Computed values

U₂ReAl₃ in P6₃/mmc, No. 194 / mBEEF (remark: doubtful) / atomic volume 17.5 Å³/atom